the reaction Ir(cod)* + O* → Ir(cyclo[CH2CH2CHCHCH2CHCHCH])* + OH* on Ir(100), cod: 1,5-cyclooctadiene by r2SCAN+rVV10//rev-vdW-DF2 (remark: the same calculation in rev-vdW-DF2 missed its lab check) → activation barrier from the separately adsorbed reactants 1.11 eV
reaction between surface-bound Al(CH3) and H that leaves Al and CH4 adsorbed on a NiAl(100) surface terminated by aluminum by rev-vdW-DF2 (remark: this method missed its lab check) → activation barrier from the separately adsorbed reactants 1.90 eV
reaction Ti(CH3)2Cp2* + H* → Ti(CH3)2(Cp)* + CpH* on Si-terminated TiSi(210) (axes b < c < a) by rev-vdW-DF2 (remark: this method missed its lab check; the path may rise further; only an estimate, as no saddle converged) → activation barrier from the separately adsorbed reactants 1.40 eV
reaction CCHCH2CHCCH2CH2CO* + O* → CCHCH2CHCCHCH2CO* + OH* on the Pt(111) surface by r2SCAN+rVV10//rev-vdW-DF2 (remark: the same calculation in rev-vdW-DF2 missed its lab check) → activation barrier from the separately adsorbed reactants 1.64 eV
Langmuir–Hinshelwood step CH3CH2OH* + Cl* → CH3CH2O* + HCl* on the (0001) surface of Ru precovered with 5.9 Cl per nm², surface cell area 1.02 nm² by r2SCAN+rVV10//rev-vdW-DF2 (remark: the same calculation in rev-vdW-DF2 missed its lab check on clean surfaces' barriers) → activation barrier from the separately adsorbed reactants 1.80 eV, reverse activation barrier from the separately adsorbed products 0.76 eV, energy of the transition state less that on the clean surface, both relative to the gas 0.48 eV
Al(CH3)3F* + RuF4* → Al(CH3)2F* + Ru(CH3)F4* on RuAl(110) (Al/Ru termination) by rev-vdW-DF2 (remark: this method missed its lab check; a bond is so stretched that an adsorbate may be little more than its pieces; the path may not begin at the reactant's pose; further bonds break past the saddle) → activation barrier from the separately adsorbed reactants 1.01 eV
surface reaction ZrF4* + SiCl3* → ZrF3* + SiCl3F* on an Si-terminated (021) slab of ZrSi2 (axes c < a < b) by RPBE//rev-vdW-DF2 (remark: further bonds break past the saddle) → activation barrier from the separately adsorbed reactants 1.17 eV
reaction Hf(MeCp)2* + H* → Hf(MeCp)* + MeCpH* on Hf/N-terminated HfN(100), MeCpH: 1-methylcyclopentadiene by RPBE//rev-vdW-DF2 (remark: only an estimate, as no saddle converged) → activation barrier from the separately adsorbed reactants 1.36 eV
adsorbed HI reacting with adsorbed O to give adsorbed OH and adsorbed I on Si-terminated HfSi(210) (axes b < c < a) by RPBE//rev-vdW-DF2 → activation barrier from the separately adsorbed reactants 0.36 eV
reaction Cu(P(CH3)3)(Cp)* + O* → Cu(cyclo[CCHCHCHCH])(P(CH3)3)* + OH* on Cu(111) by rev-vdW-DF2 (remark: this method missed its lab check) → activation barrier from the separately adsorbed reactants 0.77 eV
reaction Ni(tmeda)Cl2* + Al(CH3)2* → Ni(tmeda)Cl* + Al(CH3)2Cl* on Ni(111), tmeda: tetramethylethylenediamine by RPBE//rev-vdW-DF2 (remark: the path may rise further; only an estimate, as no saddle converged) → activation barrier from the separately adsorbed reactants 0.02 eV
reaction Ti(CH3CH(CH3)O)4* + H* → Ti(CH3CH(CH3)O)3* + CH3CH(CH3)OH* on Si/Ti-terminated C54-TiSi2(131) (axes a < b < c) by optB88-vdW//rev-vdW-DF2 (remark: the same calculation in rev-vdW-DF2 missed its lab check; the saddle is only one stage's, and another may be higher; DFT didn't follow the whole path) → activation barrier from the separately adsorbed reactants 1.51 eV
reaction AlH(CH3)2* + Ti(CH3)Cl3* → AlH(CH3)2Cl* + Ti(CH3)Cl2* on the Al-terminated Al3Ti(110) surface by r2SCAN+rVV10//rev-vdW-DF2 (remark: the same calculation in rev-vdW-DF2 missed its lab check; may include the slab's own magnetism) → activation barrier from the separately adsorbed reactants 0.50 eV
adsorbed TaF5 reacting with adsorbed H to give adsorbed TaF4 plus adsorbed HF on the Si-terminated (10-12) surface of TaSi2 precovered with 13.8 H per nm², surface cell area 1.53 nm² by rev-vdW-DF2 (remark: this method missed its lab check on clean surfaces' barriers; the surface itself rearranges; the barrier may be too high, as the path starts above the reactants' lowest state; the layer rearranges into a higher form than its reference, and a lower one may exist; the barrier may be too low, as DFT didn't follow the whole path; DFT didn't follow the whole path) → activation barrier from the separately adsorbed reactants 2.15 eV
surface reaction MoO2Br2* + SiCl3* → MoO2Br* + SiBrCl3* on the mixed Mo/Si-terminated (110) surface of tetragonal MoSi2 by rev-vdW-DF2 (remark: this method missed its lab check) → activation barrier from the separately adsorbed reactants 0.74 eV
reaction Al(CH3CH(CH2)CH3)3Cl* + NiCl* → Al(CH3CH(CH2)CH3)2Cl* + Ni(CH3CH(CH2)CH3)Cl* on Al-terminated Ni2Al3(10-11) by RPBE//rev-vdW-DF2 (remark: the saddle is only one stage's, and another may be higher; DFT didn't follow the whole path; the saddle is mainly another motion than the bond's breaking) → activation barrier from the separately adsorbed reactants 0.80 eV
Ta(CH3O)3(NH2)* + H* → Ta(CH3O)2(NH2)* + CH3OH* on the N-terminated ε-TaN(10-11) surface by RPBE//rev-vdW-DF2 (remark: a much lower path may exist; only an estimate, as no saddle converged) → activation barrier from the separately adsorbed reactants 2.34 eV
surface reaction Al(CH3)2* + CuI* → Al(CH3)2I* + Cu* on an Al/Cu-terminated η2-CuAl(001) slab in the b < c < a axis setting by RPBE//rev-vdW-DF2 → activation barrier from the separately adsorbed reactants 0.74 eV
cyclo[CH2CHCHCH2CHCHCHCH]* + O* → cyclo[CH2CHCHCHCHCHCHCH]* + OH* on Rh(100) by RPBE//rev-vdW-DF2 → activation barrier from the separately adsorbed reactants 1.14 eV
reaction H2* + I* → HI* + H* on Al-terminated θ-CuAl2(001) precovered with 6.8 I per nm², surface cell area 1.46 nm² by r2SCAN+rVV10//rev-vdW-DF2 (remark: the same calculation in rev-vdW-DF2 missed its lab check on clean surfaces' barriers; the surface itself rearranges; the path may rise further; only an estimate, as no saddle converged) → activation barrier from the separately adsorbed reactants 0.58 eV, reverse activation barrier from the separately adsorbed products 0.61 eV
reaction MoO2Br2* + SiCl3* → MoO2Br* + SiBrCl3* on the Si-terminated Mo5Si3(110) surface by optB88-vdW//rev-vdW-DF2 (remark: the same calculation in rev-vdW-DF2 missed its lab check; only an estimate, as no saddle converged) → activation barrier from the separately adsorbed reactants 1.37 eV
reaction ZrCpCl3* + Al(CH3)3* → Al(CH3)3Cl* + ZrCpCl2* on Al-terminated D023-ZrAl3(110) by optB88-vdW//rev-vdW-DF2 (remark: the same calculation in rev-vdW-DF2 missed its lab check; only an estimate, as no saddle converged) → activation barrier from the separately adsorbed reactants 0.58 eV
Langmuir–Hinshelwood step BH3* + F* → BH2* + HF* on the (321) surface of Mo precovered with 10.8 F per nm², surface cell area 1.11 nm² by rev-vdW-DF2 (remark: this method missed its lab check on clean surfaces' barriers; the layer rearranges into a higher form than its reference, and a lower one may exist) → activation barrier from the separately adsorbed reactants 1.24 eV
reaction NiCp(NO)* + H* → Ni(NO)* + CpH* on Si-terminated NiSi2(111) precovered with 7.8 H per nm², surface cell area 1.15 nm² by rev-vdW-DF2 (remark: this method missed its lab check on clean surfaces' barriers; the layer rearranges into a higher form than its reference, and a lower one may exist; the surface itself rearranges; DFT didn't follow the whole path) → activation barrier from the separately adsorbed reactants 0.81 eV
reaction Co(Cp)* + H* → Co* + CpH* on Co/Si-terminated CoSi2(110) by rev-vdW-DF2 (remark: this method missed its lab check; the saddle is only one stage's, and another may be higher; DFT didn't follow the whole path) → activation barrier from the separately adsorbed reactants 0.93 eV
reaction TiCpCl3* + SiH3* → TiCpCl2* + SiH3Cl* on Si/Ti-terminated Ti5Si3(0001) by r2SCAN+rVV10//rev-vdW-DF2 (remark: the same calculation in rev-vdW-DF2 missed its lab check; run without spin, with rev-vdW-DF2's change with spin added; the program warned about an electronic state) → activation barrier from the separately adsorbed reactants 2.30 eV
reaction of surface-bound MoNF5 with one hydrogen adatom that leaves MoNF4 and HF adsorbed on the Mo/N-terminated (001) face of beta-phase Mo2N by RPBE//rev-vdW-DF2 (remark: the program warned about an electronic state; the path's real top is probably higher; only an estimate, as no saddle converged) → activation barrier from the separately adsorbed reactants 1.26 eV
reaction Si3H8* + Cl* → SiH3SiH2SiH2* + HCl* on Ni/Si-terminated NiSi(111) precovered with 6.9 Cl per nm², surface cell area 1.16 nm² by RPBE//rev-vdW-DF2 (remark: an adsorbed state may be short-lived; the layer rearranges into a higher form than its reference, and a lower one may exist; the surface itself rearranges) → activation barrier from the separately adsorbed reactants 1.39 eV
Co(Me-amd)(a) + O(a) → Co(a) + CH3NC(CH3)(O)NCH3(a) on Co(0001), Me-amd: N,N'-dimethylacetamidinate by optB88-vdW//rev-vdW-DF2 (remark: the same calculation in rev-vdW-DF2 missed its lab check) → activation barrier from the separately adsorbed reactants 1.76 eV